Within r2SCAN, KNb3O6(TeO3)2 in Pbcm, no. 57 is found to have an energy separation between the two highest valence bands of 0.00 eV.

LaIrAuGe2 in P4/nmm, no. 129 was studied in r2SCAN, where its reflectivity for light of wavelength 450 nm equals 41 %, its reflectivity for light of wavelength 550 nm equals 43 %, its reflectivity for light of wavelength 633 nm equals 50 % and its reflectivity for light of wavelength 650 nm equals 52 %.

zircon-type ErVO4 was studied in r2SCAN shifted to the HSE06 gap, where its refractive index perpendicular to the c axis at 589 nm equals 2.03 and its RI at 589 nm (along c) equals 2.21.

Sr2NpZrO6 in C2/m, no. 12 was studied in r2SCAN+U, where its largest sphere-integrated spin magnetisation equals 2.59 μB.

Within r2SCAN+rVV10 shifted to the HSE06 gap, Li3Ba2US6 in C2/m, no. 12 is found to have a principal refractive index at 589 nm (axis inclined 45° to c) of 2.27, a b-axis refractive index at 589 nm of 2.30 and a n(589 nm) at 24° from the a axis of 2.30.

Within r2SCAN+rVV10, LaYPSe in R3m, no. 160 is found to have a G-modulus of 49.2 GPa, a tensile modulus of 123 GPa, a Poisson's ratio (μ) of 0.25, a calculated density of 5.51 g/cm^3, a bulk modulus (K) of 81.9 GPa and a universal anisotropy of 1.1.

Within r2SCAN, Cs2KEuF6 in Fm-3m is found to have a K quadrupolar coupling constant C_Q (absolute value) of 0.424 MHz, a highest K NQR frequency of 0.212 MHz, a main component V_zz of the EFG tensor at F of 0.46 ×10²¹ V/m² and a η of the EFG at F of 0.37.

Rb2NaNpS4 in P2/m, no. 10 was studied in r2SCAN+rVV10, where its atomic volume equals 27.2 A^3/atom.

Within r2SCAN shifted to the HSE06 gap, calcite-type SrCO3 is found to have a refractive index perpendicular to the c axis at 589 nm of 1.65 and a RI at 589 nm (along c) of 1.50. Measurements on SrCO3 (Pnma) find a refractive index of 1.61 (at 589 nm).

Li3Mg2MoO6 in C2/m was studied in r2SCAN+U, where its convex hull distance ΔE_hull equals 30 meV atom⁻¹ and its calculated density equals 3.90 g/cm^3.

Pd2Zn in Pnma, no. 62 was studied in r2SCAN, where its palladium 4d occupation number per atom equals 9.5, its centre of gravity of the occupied Pd 4d states with respect to the Fermi energy equals -2.65 eV, its zinc 3d occupation number per atom equals 10 and its centre of gravity of the occupied Zn 3d states with respect to the Fermi energy equals -7.05 eV.

LiBiF4 in I41/a was studied in r2SCAN, where its electron DOS effective mass equals 4.9 m0, its 300 K effective density of conduction-band states N_C equals 2.7e+20 per cm³, its E_CB2 − E_CB1 equals 0.39 eV, its effective mass of holes equals 3.9 m0, its density of states effective mass of holes equals 4.9 m0 and its 300 K effective density of valence-band states N_V equals 2.7e+20 per cm³.